low-density non-crystalline InGaZnO<sub>4</sub> (mass density 5.53 g/cm³), Ga atom (bonded to 4 O; 3.42 Å from the defect) at interstitial H (charge +1; as a hydroxyl; nearest metals Zn at 2.3 Å, Zn at 2.4 Å, In at 2.5 Å, Ga at 2.7 Å and Ga at 3.4 Å) by r2SCAN (remark: not checked against measurements; a learned potential made the glass; without the cell's charged background, about 0.2 eV higher per unit of positive charge; with the core hole its sign may differ) → Ga 1s binding energy shift in the initial-state approximation, relative to the Ga mean in the pristine film 0.15 eV, Ga 1s BE shift (initial state only, same atom, defective minus pristine) 0.00 eV